{"compound": "HfGeTe4", "space_group": "Cmc21", "method": "r²SCAN+D4", "ΔEf [eV atom⁻¹]": -0.53}
{"compound": "Zn2W3O8", "space_group": "P63mc", "method": "r2SCAN", "ΔEf [eV atom⁻¹]": -1.99}